Calculated properties

InGaS2 (P3m1)
functional: LDA (VWN)
hole mass (harmonic mean over directions): 0.299 m_e

Sc2Cu2S2TeSe (Cm, monoclinic)
functional: r2SCAN
hole mass (harmonic mean over directions): 0.304 m_e
highest zone-centre vibration of the computed cell: 311.4 cm⁻¹
energy of mixing from ScCuSSe and ScCuSTe in the C2/m structure: 12.54 meV/atom

MgAl2GeN4 (I-4, tetragonal)
functional: AM05
remark: doubtful
hole mass (harmonic mean over directions): 1.469 m_e

Sr3Bi2Se6 (R-3m)
functional: LDA
hole mass (harmonic mean over directions): 0.627 m_e

Sr4AsI5 (C2/m, monoclinic)
functional: rev-vdW-DF2
hole mass (harmonic mean over directions): 0.704 m_e

Sc2CF2 (P-3m1)
functional: HLE17
remark: doubtful
hole mass (harmonic mean over directions): 1.341 m_e

Lu2PdZnO6 (R-3, rhombohedral)
functional: PBEsol
hole mass (harmonic mean over directions): 1.589 m_e
shear modulus (Hill average): 46.41 GPa
Young's modulus (Hill average): 123.9 GPa
elastic constant C11: 255.1 GPa
elastic constant C12: 142.7 GPa
elastic constant C13: 80.90 GPa

KHCl2 (R-3m)
functional: PBEsol
remark: doubtful
hole mass (harmonic mean over directions): 1.980 m_e